Computed values

compound  case  theory  remark  calculated largest spacing between adjacent energy levels near the Fermi level [eV]  M<sub>tot</sub> per cell [Bohr magnetons]
double perovskite Ba<sub>2</sub>InSbO<sub>6</sub>  substitutional Hg on the In site (Hg<sub>In</sub>), sublattice concentration 1/4  r2SCANh  doubtful  1.337  1